{"formula": "IrO2", "sg": "P42/mnm", "case": "He trapped at a vacancy of O", "xc": "RPBE on rescaled r2SCAN geometries", "remark": "not checked against measurements", "log10 of the vacancy-to-host-atom ratio at which half of the helium is trapped at 100 °C": -3.8, "log10 of the vacancy-to-host-atom ratio at which half of the helium is trapped at 400 °C": -2.3, "log10 of the vacancy-to-host-atom ratio at which half of the helium is trapped at 800 °C": -1.6}